Calculated properties

- monoclinic HfO2(-111), starting from the bare surface, with 2 Cl put in place of O at 0.8 per nm², recoil ejection of HfCl2 from the surface, collective kick of the HfCl2 unit (shared ligands in) along the surface normal, outward, 5 Hf–O and 3 Cl–Hf bonds to the surface, Hf at −1.77 Å relative to the highest atom, 1.31 nm² cell, 0 K: r²SCAN (remark: not checked against measurements) energy to remove a neutral HfCl2 fragment to infinity without any relaxation 19.65 eV
- α-quartz silica (No. 154), Cu_i-S_O pair, charge 0, spin 1/2, about C1 symmetry, nucleus: O with 2 Si at 1.61 to 1.66 Å, 2.86 Å from the atom with the most spin: HSE (remark: this charge is never the stable one) PAW-sphere p spin population of the atom 0.078 electrons
- P21/c-phase ZrO2 with 12.5% of the cation sites taken by Gd and 6.25% of the anion sites taken by F, cell and ions relaxed to zero stress, single Zr28Gd4O60F4 SQS cell: r²SCAN+rVV10 (remark: not checked against measurements) total energy relative to the ferroelectric orthorhombic phase (Pca21) -20.7 meV per formula unit
- amorphous multicomponent oxide with In, Ga and Zn cations in a mole ratio of 1:4:1, Ga atom (bonded to 5 O; 3.21 Å from the defect) at an O vacancy holding two H (charge +2; as one H on metal and a hydroxyl; the missing O was bonded to 1 In, 1 Ga and 1 Zn; nearest metals Ga at 2.1 Å, Zn at 2.2 Å, In at 2.7 Å, Ga at 2.8 Å and Zn at 3.1 Å): LAK on r²SCAN geometries (remark: such values missed their lab check; a learned potential made the glass) quadrupole interaction constant C_Q of the ⁷¹Ga nucleus 20.8 MHz
- amorphous In-Ga-Zn oxide (In:Ga:Zn = 5:1:3), Zn atom (bonded to 4 O; 3.42 Å from the defect) at interstitial H (charge -1; as H on metal; nearest metals In at 1.8 Å, In at 1.9 Å, Zn at 2.7 Å, Zn at 3.4 Å and In at 3.4 Å): r²SCAN (remark: not checked against measurements; a learned potential made the glass; usually not the lowest form at this charge; includes a lasting rearrangement of the glass; without the cell's charged background, about 0.2 eV higher per unit of positive charge; with the core hole its sign may differ) initial-state zinc 1s core-electron binding energy minus its mean value in the film without defects 0.04 eV, Zn 1s binding energy shift in the initial-state approximation, relative to the same atom without the defect -0.29 eV
- reaction Al(EtCp)I* → AlI* + (EtCp)* on Al/Ir-terminated IrAl(110): harmonic transition-state theory on r²SCAN+rVV10//rev-vdW-DF2 (remark: the same calculation in rev-vdW-DF2 missed its lab check on barriers; an adsorbate's ring lies on the surface, and has nearly left its metal) log10 of the forward rate constant in s⁻¹ at 200 °C 9.2, log10 of the forward rate constant in s⁻¹ at 300 °C 10.0, log10 of the forward rate constant in s⁻¹ at 400 °C 10.5
- polar orthorhombic (Pca21) Hf0.5Zr0.5O2 with Y on 3.12% of the cation sites and F on 1.56% of the anion sites, stress-free, one quasi-random Zr16Hf15YO63F cell, uniform polarization reversal with the polar and spacer layers swapping roles: r²SCAN+rVV10 average anion displacement during polarization switching, measured against the cations 0.567 angstrom, effective charge of an anion over its travel -1.94 e
- Si-Si cleavage reaction between F⁻(aq) and the SiF3-SiH2OH cluster model of silicon, 3 added explicit waters, c(etchant) = 1 mol/L, along the associative path: LC-ωPBE-D3(BJ)/SMD//B3LYP-D4 (remark: this method missed its lab check) relative Gibbs energy of the post-reaction complex (25 °C, separated reactants as zero) -137.8 kJ/mol
- hexagonal lanthanum oxide, Zr_La-Sr_La pair, charge 0, atom: Sr with 7 O at 2.42 to 2.97 Å, part of the defect: r²SCAN QTAIM atomic charge of Sr in the ground state 1.58 e
- diamond cubic silicon (No. 227), Se_Si-Bi_Si pair, N↑ − N↓ equivalent to 0 μB at q = +1 and 1 μB at q = 0: HSE (remark: it has rearranged away from the named sites; such energies were too low in their lab check) vertical emission energy for radiative electron capture at charge state +1 0.09 eV, vertical photoionization energy for electron emission from charge state 0 0.18 eV, Eem for hole capture at q = 0 (vertical, if radiative) 0.96 eV, vertical photoionization energy for hole emission from charge state +1 1.05 eV
- a free-standing (0001) film of 7 cation layers cut from wurtzite (P63mc) ZnO, 2×2 cell, with 2 × (OH⁻ added on the positive face and H⁺ added on the negative face), doped with 1 Be for Zn per 36 Å² cell, dopants in the middle layers: r²SCAN+rVV10 (remark: not checked against measurements) mean doping-induced bond-vector change in cation layer 7 from the positive polar face 0.02 angstrom
- the gas-phase dissociative ionization e⁻ + MgCp(vinyl) → Mg(vinyl)⁺ + Cp + 2 e⁻: PBE0-D3(BJ)//ωB97X-D3(BJ) (remark: not checked against measurements) minimum energy thermochemically required for the reaction at 0 K 10.27 eV
- gas-phase dissociative electron attachment e⁻ + InMe3(NHMe2) → InMe2(NHMe2) + CH3⁻: CCSD(T)//ωB97X-D3(BJ) (remark: not checked against measurements) minimum energy thermochemically required for the reaction at 0 K 2.81 eV
- Si-decorated Σ3 (112)[1-10] coherent twin boundary of bcc W, W-site substitution, solute areal density 8.13 nm⁻²: r²SCAN (remark: the solute changed the boundary's structure) shortest Si–W interatomic distance 2.58 angstrom, nearest-neighbor Si-Si distance (shortest) 2.74 angstrom, net atomic charge of the Si solute from Bader analysis -0.33 e, normal expansion relative to the clean grain boundary -0.26 angstrom
- monoclinic ZrO2 (P21/c), C on O's site next to Sr on Zr's site, charge +1, spin 1/2, on the O site with 3 Zr at a mean 2.09 Å, about C1 symmetry, nucleus: O with 1 C at 1.44 Å and 4 Zr at 2.24 to 2.71 Å, 1.44 Å from the atom with the most spin: DD-PBE0 on HSE06 geometries (remark: this charge is never the stable one) ¹⁷O A_iso -5.66 MHz, ¹⁷O anisotropic hfi parameter (A∥ − a)/2 -8.58 MHz, ¹⁷O CQ -6.45 MHz, net spin within the atom's Voronoi cell 0.061 electrons
- SiO2 on Si(110), Si atom (bonded to 1 O at 1.62 Å and 3 Si at 2.32 to 2.34 Å; bonded to the added O; 3.2 Å into the Si from the interface) at interstitial O (charge 0; 2.0 Å into the Si from the interface) in a stack: PBEsol ΔSCF on HSE06 geometries (remark: atoms' shifts narrowly missed their lab check; one small model of the interface; the frozen core made Si's shifts 12% too large in test molecules) binding-energy shift of the Si 2p photoemission line from its mean position in the defect-free Si interior 0.63 eV, initial-state (IS) core-level shift ΔEIS of Si 2p, with the mean binding energy inside the defect-free silicon taken as zero 0.30 eV, final-state contribution to the Si 2p core-level shift relative to the mean line inside defect-free Si 0.33 eV